Formula  Symmetry  System  Theory  Remark  Magnetic moment per atom [μB/atom]
RuLiF6  P312, trigonal  (11-20) plane strained biaxially by +3%, remaining dimensions unchanged  PBEsol  -  0.38
PtNi5Cr2  I4/mmm, tetragonal  -  r²SCAN  doubtful  0.55
ZnCo4Cr3  R-3m, rhombohedral  -  LDA  -  1.00
TiVBr6  P-31m  on the lattice of HfVBr6  revTPSS  -  0.00
ErBa2PO6  Fm-3m, cubic  +1.6% [110] uniaxial strain  HSE06  -  0.30
Bi2TmO4Br  P4/mmm, tetragonal  -1.5% (001) biaxial strain  HSE06  -  0.25
Ir8MnTi  P4/m, tetragonal  -  AM05  -  0.30
In3Co3Pd2  P-62m, hexagonal  -  SCAN  -  0.65